DFT results

| Formula | Functional | Remark | Result |
|---|---|---|---|
| Al lattice-matched in-plane to an Nb(100) substrate | RPBE | the same calculation in r2SCAN+rVV10 missed its lab check on wetting | per-atom energy of deposited monolayer 1 relative to the unstrained bulk metal (negative if the film wets the substrate) -1.12 eV; energy cost per atom of growing monolayer 2 from strain-free bulk metal 0.22 eV; energy cost per atom of growing monolayer 3 from strain-free bulk metal -0.11 eV; change in surface energy on adding the first monolayer, relative to the bulk metal -1.61 J/m^2; binding energy per atom of the first monolayer relative to free atoms (positive = bound) 4.27 eV; E_buried − E_overlayer per film atom, for the first monolayer under the top substrate layer 1.08 eV |
| pseudomorphic Cu on bare ZrN(100) | rev-vdW-DF2 | the same calculation in r2SCAN+rVV10 missed its lab check on wetting | per-atom energy of deposited monolayer 1 relative to the unstrained bulk metal (negative if the film wets the substrate) 0.99 eV; energy cost per atom of growing monolayer 2 from strain-free bulk metal -0.43 eV; energy cost per atom of growing monolayer 3 from strain-free bulk metal 0.25 eV; change in surface energy on adding the first monolayer, relative to the bulk metal 1.52 J/m^2; binding energy per atom of the first monolayer relative to free atoms (positive = bound) 2.61 eV |